When a hydroxyl's O at interstitial H (charge +1) in a-InGaZnO4 is calculated with r2SCAN with a full core hole (remark: such values missed their lab check; a learned potential made the glass; some sites aren't minima in HSE06; some sites include a lasting rearrangement of the glass), the O K-edge NEXAFS centroid position (528 to 548 eV, broadened by 1 eV, energy axis calibrated on the experimental ZnO peak, mean of the 4 absorbing sites with a first coordination shell of 2 In) is 539.41 eV and the O K-edge XAS centroid (528–548 eV, 1 eV broadening, calibrated to the measured ZnO peak), averaged over the 7 sites bonded to 2 In and 1 Ga is 539.36 eV.